{"compound": "tetragonal NaCrAs", "space_group": "P4/nmm, #129", "method": "DFT (PBE)", "density [g/cm³]": 4.35, "energy above competing phases [meV/atom]": 14, "cohesive energy [eV/atom]": 2.99, "states at Fermi level [per eV per atom]": 0.62}
{"compound": "NaLiSn2S5", "space_group": "Ama2", "method": "r2SCAN meta-GGA", "density [g/cm³]": 3.08, "cohesive energy [eV/atom]": 3.46}